{"formula": "Cd₆ZnSb₂Te₄", "sg": "C2, No. 5", "xc": "r2SCAN+rVV10", "density [g/cm³]": 5.94, "energy above competing phases [meV/atom]": 28, "cohesive energy [eV/atom]": 2.26}
{"formula": "Ba3SrAg8Si4S16", "sg": "P-42m", "xc": "r2SCAN+rVV10", "density [g/cm³]": 4.62, "energy above competing phases [meV/atom]": 1, "cohesive energy [eV/atom]": 4.25}
{"formula": "Hf₈Cd₂Al₂N₅", "sg": "R3m, No. 160", "xc": "DFT (r2SCAN)", "density [g/cm³]": 11.37, "energy above competing phases [meV/atom]": 53, "cohesive energy [eV/atom]": 6.17, "states at Fermi level [per eV per atom]": 0.25}
{"formula": "V₂GeAs₃", "sg": "C2/m, No. 12", "xc": "DFT (r2SCAN)", "density [g/cm³]": 6.87, "energy above competing phases [meV/atom]": 127, "cohesive energy [eV/atom]": 3.97, "states at Fermi level [per eV per atom]": 0.32}
{"formula": "Nb₃MoBS₄", "sg": "I4/mcm, No. 140", "xc": "DFT (r2SCAN)", "density [g/cm³]": 3.25, "energy above competing phases [meV/atom]": 168, "cohesive energy [eV/atom]": 5.74, "states at Fermi level [per eV per atom]": 0.34}
{"formula": "Nb₄WReB₄", "sg": "P4/m, No. 83", "xc": "DFT (r2SCAN)", "density [g/cm³]": 10.75, "energy above competing phases [meV/atom]": 1, "cohesive energy [eV/atom]": 7.31, "states at Fermi level [per eV per atom]": 0.34}
{"formula": "silicon monosulfide (SiS)", "sg": "Cmcm, No. 63", "measured": "SiS (phase not stated): density = 1.853 g/cm³ (288 K)", "xc": "r2SCAN+rVV10", "density [g/cm³]": 2.25, "energy above competing phases [meV/atom]": 76, "cohesive energy [eV/atom]": 4.44}
{"formula": "HgF2", "sg": "Fm-3m", "measured": "cohesive energy = 2.25 eV per atom (heats of formation)", "xc": "DFT (r2SCAN)", "density [g/cm³]": 9.28, "energy above competing phases [meV/atom]": -220, "cohesive energy [eV/atom]": 2.35}